Calculated properties

WTeO6 (space group R-3) was studied in r2SCAN, where its bulk elastic modulus equals 80 GPa.
Within r2SCAN, Mg2PdZn5 (space group I4/mmm) is found to have a bulk elastic modulus of 86 GPa.
Within r²SCAN+rVV10, CsSnPS4 (space group Pnma) is found to have a bulk elastic modulus of 20 GPa.
shandite-type Ni3Sn2S2 was studied in r2SCAN, where its bulk elastic modulus equals 82 GPa.
Ca3AgGa2 (space group P4/mmm) was studied in r2SCAN, where its bulk elastic modulus equals 42 GPa.
Within r2SCAN, Nb5Rh6Ga (space group Immm) is found to have a bulk elastic modulus of 233 GPa.
Within r2SCAN, Sr3CaCu2O6 (space group Cm) is found to have a bulk elastic modulus of 111 GPa.
Within r2SCAN, ScTiSb (space group P4/nmm) is found to have a bulk elastic modulus of 95 GPa.
MgFeV(P2O7)2 (space group P1) was studied in r²SCAN+U, where its bulk elastic modulus equals 63 GPa.
RhSb2O6 (space group P4_2/mnm) was studied in r2SCAN, where its bulk elastic modulus equals 203 GPa.
Within r²SCAN+U, CaMo2O4 (space group Cmcm) is found to have a bulk elastic modulus of 170 GPa.
Within r2SCAN, W4FeIr5 (space group P4/mmm) is found to have a bulk elastic modulus of 336 GPa.
Within r²SCAN+rVV10, TlBi2 (space group P6/mmm) is found to have a bulk elastic modulus of 48 GPa.
SmCo3B2 (space group P6/mmm) was studied in r2SCAN, where its bulk elastic modulus equals 201 GPa.
Within r2SCAN, Cu3SiS4 (space group Pmn2_1) is found to have a bulk elastic modulus of 89 GPa.
Within r2SCAN, Ba3CuPtO6 (space group C2/c) is found to have a bulk elastic modulus of 99 GPa.
Pd6Au5Bi (space group Immm) was studied in r2SCAN, where its bulk elastic modulus equals 154 GPa.
TaCo2Zn (space group Fm-3m) was studied in r2SCAN, where its bulk elastic modulus equals 194 GPa.
Within r2SCAN, Ti3Cu4Sn2 (space group P-62m) is found to have a bulk elastic modulus of 129 GPa.
C14H8N6O4Pb (space group P21212) was studied in r²SCAN+rVV10, where its bulk elastic modulus equals 31 GPa.
Zr6RuTe2 (space group P-62m) was studied in r2SCAN, where its bulk elastic modulus equals 121 GPa.
Within r2SCAN, Sr6Ag5 (space group Immm) is found to have a bulk elastic modulus of 26 GPa.
Within r2SCAN, Zr2MnFe3 (space group P6_3/mmc) is found to have a bulk elastic modulus of 128 GPa.
Within r2SCAN, Ga3Al2P3S3 (space group Pmm2) is found to have a bulk elastic modulus of 59 GPa.